{"compound": "GaAlAs2", "space_group": "P3m1", "system": "neutral vacancy on the aluminum sublattice (site 1 of 2), 32-atom supercell at +2.4% (0001) epitaxial strain", "method": "PBEsol+D3", "remark": "doubtful: the moment doesn't fit the electron count, so bands are partly filled on this k-mesh", "total spin magnetic moment of the cell [μB]": 1.109, "highest spin magnetic moment among all atomic sites [μB]": 0.321}
{"compound": "Ni2PAs", "space_group": "P-6m2", "method": "PBE", "remark": "doubtful: it includes the strain energy of another functional's geometry", "ΔE_f [eV per atom]": -0.25}
{"compound": "Na7LiB4O10", "space_group": "P1", "method": "LDA", "remark": "doubtful: it includes the strain energy of another functional's geometry", "ΔE_f [eV per atom]": -2.40}
{"compound": "Al2AsSb", "space_group": "P3m1", "system": "(11-20) face, t_film = 6.3 Å", "method": "PBEsol", "valence band maximum below the vacuum level [eV]": 5.02}